{"formula": "Ge3 Pt1 Tb2(20-21) slab", "sg": "#191", "xc": "r2SCAN meta-GGA", "work function φ [eV]": 3.8}
{"formula": "Ca1 Mg1 Pd1(210) slab", "sg": "#62", "xc": "r2SCAN meta-GGA", "work function φ [eV]": 3.3}
{"formula": "Al1 Mg2 Sm3(21-32) slab", "sg": "#164", "xc": "r2SCAN meta-GGA", "work function φ [eV]": 3.2}
{"formula": "O1 Sn1 Ti3(130) slab", "sg": "#63", "xc": "r2SCAN meta-GGA", "work function φ [eV]": 3.9}
{"formula": "Ge3 La2 Rh1(10-11) slab", "sg": "#191", "xc": "r2SCAN meta-GGA", "work function φ [eV]": 3.1}
{"formula": "Co1 Fe8(101) slab", "sg": "#139", "xc": "r2SCAN meta-GGA", "work function φ [eV]": 4.0}
{"formula": "Al2 Ca5(01-12) slab", "sg": "#166", "xc": "r2SCAN meta-GGA", "work function φ [eV]": 2.5}
{"formula": "Ir1 Zr1(010) slab", "sg": "#63", "xc": "r2SCAN meta-GGA", "work function φ [eV]": 3.8}
{"formula": "antiperovskite Co3ZnN(310) slab", "xc": "r2SCAN meta-GGA", "work function φ [eV]": 4.5}
{"formula": "fcc Al(100) slab", "xc": "r2SCAN meta-GGA", "work function φ [eV]": 4.3, "experiment": "work function = 4.41 eV (fcc, (100) face)"}
{"formula": "hexagonal FeGe(20-21) slab", "xc": "r2SCAN meta-GGA", "work function φ [eV]": 4.5}
{"formula": "Pr3Ge2Si2", "sg": "Immm", "case": "(100) surface", "xc": "r2SCAN meta-GGA", "work function φ [eV]": 3.2}
{"formula": "Sn1 Ta1 Ti2(130) slab", "sg": "#63", "xc": "r2SCAN meta-GGA", "work function φ [eV]": 4.0}
{"formula": "Heusler Rh2MnSn(221) slab", "sg": "#225", "xc": "r2SCAN meta-GGA", "work function φ [eV]": 4.3}
{"formula": "L12 MnNi3", "sg": "Pm-3m", "case": "(111) surface", "xc": "r2SCAN meta-GGA", "work function φ [eV]": 4.7}
{"formula": "L10 MnPd(211) slab", "xc": "r2SCAN meta-GGA", "work function φ [eV]": 4.2}